First-principles data

Bi4As2S3 in No. 164, holes
functional: r2SCAN + spin-orbit coupling
remark: The undoped crystal's own electrons and holes change the coefficient by 10 μV/K or more up to 10¹⁹ per cm³ at 300 K, up to 10²⁰ at 600 K and up to 10²⁰ at 900 K, and the second set's often at heavier doping and lower temperature too. Those values hang on the gap, and on giving electrons and holes the same relaxation time. r2SCAN usually makes a gap too narrow. HSE06 gives these bands a gap of 0.10 eV
highest power factor over relaxation time (300 K): 22 ×10¹⁰ W/(m K² s)
highest power factor over relaxation time (600 K): 52 ×10¹⁰ W/(m K² s)
highest power factor over relaxation time (900 K): 71 ×10¹⁰ W/(m K² s)

Mg4Te3S in No. 31, CB electrons
functional: r2SCAN + spin-orbit coupling
highest power factor over relaxation time (300 K): 6.1 ×10¹⁰ W/(m K² s)
highest power factor over relaxation time (600 K): 20 ×10¹⁰ W/(m K² s)
highest power factor over relaxation time (900 K): 37 ×10¹⁰ W/(m K² s)

CsYbBr3 in No. 221, holes
functional: r2SCAN + spin-orbit coupling
remark: The undoped crystal's own electrons and holes change the coefficient by 10 μV/K or more up to 10¹⁸ per cm³ at 300 K, up to 10²⁰ at 600 K and up to 10²¹ at 900 K, and the second set's often at heavier doping and lower temperature too. Those values, of which some even have their sign reversed, hang on the gap, and on giving electrons and holes the same relaxation time. r2SCAN usually makes a gap too narrow. HSE06 gives these bands a gap of 2.36 eV; The holes are so heavy that they may hop rather than move in bands, which the calculation assumes
highest power factor over relaxation time (900 K): 0.00067 ×10¹⁰ W/(m K² s)

CaTa2O3(PO4)2 in No. 15, holes
functional: HSE06 + spin-orbit coupling
highest power factor over relaxation time (600 K): 8.3 ×10¹⁰ W/(m K² s)
highest power factor over relaxation time (900 K): 12 ×10¹⁰ W/(m K² s)

Bi3InS6 in No. 160, CB electrons
functional: r2SCAN + spin-orbit coupling
remark: The undoped crystal's own electrons and holes change the coefficient by 10 μV/K or more up to 10¹⁹ per cm³ at 900 K, and the second set's often at heavier doping and lower temperature too. Those values hang on the gap, and on giving electrons and holes the same relaxation time. r2SCAN usually makes a gap too narrow. HSE06 gives these bands a gap of 0.81 eV
highest power factor over relaxation time (300 K): 2.8 ×10¹⁰ W/(m K² s)
highest power factor over relaxation time (600 K): 5.5 ×10¹⁰ W/(m K² s)
highest power factor over relaxation time (900 K): 9.0 ×10¹⁰ W/(m K² s)

C12H14O16Zn3 in No. 2, CB electrons
functional: HSE06 + spin-orbit coupling
remark: The electrons are so heavy that they may hop rather than move in bands, which the calculation assumes
highest power factor over relaxation time (300 K): 9.6 ×10¹⁰ W/(m K² s)
highest power factor over relaxation time (600 K): 10 ×10¹⁰ W/(m K² s)
highest power factor over relaxation time (900 K): 10 ×10¹⁰ W/(m K² s)

CdGa4Sb4S in No. 160, CB electrons
functional: r2SCAN + spin-orbit coupling
remark: The undoped crystal's own electrons and holes change the coefficient by 10 μV/K or more up to 10¹⁸ per cm³ at 600 K and up to 10¹⁹ at 900 K, and the second set's often at heavier doping and lower temperature too. Those values hang on the gap, and on giving electrons and holes the same relaxation time. r2SCAN usually makes a gap too narrow. HSE06 gives these bands a gap of 0.55 eV
highest power factor over relaxation time (300 K): 5.6 ×10¹⁰ W/(m K² s)

Bi2Sn2Te5 in No. 164, holes
functional: HSE06 + spin-orbit coupling
highest power factor over relaxation time (900 K): 66 ×10¹⁰ W/(m K² s)

Sr4Bi2S in Cmce, electrons
functional: r2SCAN + spin-orbit coupling
remark: The undoped crystal's own electrons and holes change the coefficient by 10 μV/K or more up to 10¹⁸ per cm³ at 900 K, and the second set's often at heavier doping and lower temperature too. Those values hang on the gap, and on giving electrons and holes the same relaxation time. r2SCAN usually makes a gap too narrow. HSE06 gives these bands a gap of 0.62 eV
highest power factor over relaxation time (with a coefficient of at least 100 microvolt per K, 600 K): 6.2 ×10¹⁰ W/(m K² s)

Sr5Si2N6 in C2/c, holes
functional: HSE06 + spin-orbit coupling
highest power factor over relaxation time (600 K): 15 ×10¹⁰ W/(m K² s)
highest power factor over relaxation time (900 K): 19 ×10¹⁰ W/(m K² s)

Ba2BiAlO6 in No. 225, holes
functional: HSE06 + spin-orbit coupling
highest power factor over relaxation time (300 K): 32 ×10¹⁰ W/(m K² s)
highest power factor over relaxation time (600 K): 56 ×10¹⁰ W/(m K² s)
highest power factor over relaxation time (900 K): 69 ×10¹⁰ W/(m K² s)

Zn2InGaO5 in P63/mmc, electrons
functional: r2SCAN + spin-orbit coupling
highest power factor over relaxation time (600 K): 5.4 ×10¹⁰ W/(m K² s)
highest power factor over relaxation time (900 K): 9.7 ×10¹⁰ W/(m K² s)

BaSr3Ge2 in No. 26, CB electrons
functional: HSE06 + spin-orbit coupling
highest power factor over relaxation time (300 K): 4.3 ×10¹⁰ W/(m K² s)

Ca5Si2N6 in No. 12, holes
functional: HSE06 + spin-orbit coupling
highest power factor over relaxation time (900 K): 24 ×10¹⁰ W/(m K² s)

Ca2BN2H in No. 62, holes
functional: r2SCAN + spin-orbit coupling
highest power factor over relaxation time (with a coefficient of at least 100 microvolt per K, 300 K): 11 ×10¹⁰ W/(m K² s)

AlOCl in Pmmn, holes
functional: HSE06 + spin-orbit coupling
highest power factor over relaxation time (300 K): 22 ×10¹⁰ W/(m K² s)
highest power factor over relaxation time (600 K): 63 ×10¹⁰ W/(m K² s)
highest power factor over relaxation time (900 K): 90 ×10¹⁰ W/(m K² s)

ZnS in No. 156, holes
functional: HSE06 + spin-orbit coupling
highest power factor over relaxation time (300 K): 10 ×10¹⁰ W/(m K² s)
highest power factor over relaxation time (600 K): 30 ×10¹⁰ W/(m K² s)
highest power factor over relaxation time (900 K): 52 ×10¹⁰ W/(m K² s)

W3Te2Se4 in No. 187, CB electrons
functional: HSE06 + spin-orbit coupling
highest power factor over relaxation time (with a coefficient of at least 100 microvolt per K, 600 K): 28 ×10¹⁰ W/(m K² s)

Bi4Te5S in No. 8, CB electrons
functional: r2SCAN + spin-orbit coupling
remark: The undoped crystal's own electrons and holes change the coefficient by 10 μV/K or more up to 10¹⁹ per cm³ at 300 K, up to 10¹⁹ at 600 K and up to 10²⁰ at 900 K, and the second set's often at heavier doping and lower temperature too. Those values hang on the gap, and on giving electrons and holes the same relaxation time. r2SCAN usually makes a gap too narrow. HSE06 gives these bands a gap of 0.04 eV
highest power factor over relaxation time (900 K): 16 ×10¹⁰ W/(m K² s)

Rb2P3 in No. 69, CB electrons
functional: HSE06 + spin-orbit coupling
highest power factor over relaxation time (300 K): 6.5 ×10¹⁰ W/(m K² s)
highest power factor over relaxation time (600 K): 17 ×10¹⁰ W/(m K² s)
highest power factor over relaxation time (900 K): 27 ×10¹⁰ W/(m K² s)

Sb2Se2S in No. 166, holes
functional: r2SCAN + spin-orbit coupling
remark: The undoped crystal's own electrons and holes change the coefficient by 10 μV/K or more up to 10¹⁸ per cm³ at 300 K, up to 10¹⁹ at 600 K and up to 10²⁰ at 900 K, and the second set's often at heavier doping and lower temperature too. Those values hang on the gap, and on giving electrons and holes the same relaxation time. r2SCAN usually makes a gap too narrow. HSE06 gives these bands a gap of 0.18 eV
highest power factor over relaxation time (900 K): 90 ×10¹⁰ W/(m K² s)

TlHgAsS3 in No. 64, CB electrons
functional: HSE06 + spin-orbit coupling
highest power factor over relaxation time (with a coefficient of at least 100 microvolt per K, 600 K): 32 ×10¹⁰ W/(m K² s)

melilite-type Ba2MgGe2O7, holes
functional: HSE06 + spin-orbit coupling
remark: The holes are so heavy that they may hop rather than move in bands, which the calculation assumes
highest power factor over relaxation time (600 K): 8.6 ×10¹⁰ W/(m K² s)
highest power factor over relaxation time (900 K): 8.6 ×10¹⁰ W/(m K² s)

HfS2 in P63/mmc, holes
functional: r2SCAN + spin-orbit coupling
remark: The undoped crystal's own electrons and holes change the coefficient by 10 μV/K or more up to 10¹⁸ per cm³ at 900 K, and the second set's often at heavier doping and lower temperature too. Those values hang on the gap, and on giving electrons and holes the same relaxation time. r2SCAN usually makes a gap too narrow. HSE06 gives these bands a gap of 1.82 eV
highest power factor over relaxation time (900 K): 80 ×10¹⁰ W/(m K² s)